First-principles data

| crystal | symmetry | case | method | remark | result |
|---|---|---|---|---|---|
| SnTiO$_3$ | - | neutral tin-on-titanium antisite in a sheet, 30-atom supercell | HISS | - | IP 6.53 eV |
| SrHOI | No. 12 | - | SevenNet-l3i5+D3(BJ) (machine-learned potential) | - | heat of formation -2.02 eV per atom |
| In$_3$Ga$_3$Al$_2$N$_8$ | No. 6 | neutral nitrogen vacancy (site 2 of 8), 32-atom supercell | r²SCAN | - | avg. 1NN radial relaxation around the defect (+ outward, − inward) -0.001 Å; displacement d$_{max}$ of the most displaced host atom 0.367 Å |
| (11$\bar{2}$0) PdAgSn$_2$ surface | No. 164 | 10.4 Å thick film | r²SCAN | - | density of states N(E) averaged over approximately E$_F$ ± 0.2 eV 0.414 states/eV per atom |
| ThRu$_4$P$_{12}$ | No. 204 | neutral ruthenium vacancy, pure-element reservoirs, 34-atom supercell | GAM | doubtful: it includes the strain energy of another functional's geometry | defect formation energy 5.07 eV |
| (0001) Co$_2$AlGe$_2$ surface | No. 164 | 9.4 Å thick film | PBEsol+DMFT | - | maximum long-time d-shell magnetic moment in the paramagnetic phase 0.097 μB; maximum instantaneous local moment of a d shell 1.366 μB; mass enhancement factor 1.246 |
| Rb$_2$CaThSe$_4$ | No. 10 | cerium-for-thorium substitution, substituted fraction x = 1/4 | HSE06 | - | substitution energy E$_{sub}$ 0.46 eV |
| CaAuZnGa2 | Imm2 | neutral Au-on-Ga antisite (4-fold site), 25-atom cell | r²SCAN | - | density of states N(E) averaged over approximately E$_F$ ± 0.4 eV 0.376 states/eV per atom |